Computed values

Within one-shot HSE06 on r²SCAN+rVV10 orbitals and geometries, bulk layered hexagonal (P63/mmc) GaN (remark: not checked against measurements) is found to have an energy relative to bulk wurtzite (P63mc) of 494.8 meV per cation. bulk zinc blende (F-43m) ZnO was studied in r²SCAN on r²SCAN+rVV10 geometries (remark: not checked against measurements), where its energy relative to bulk wurtzite (P63mc) equals 17.6 meV per cation.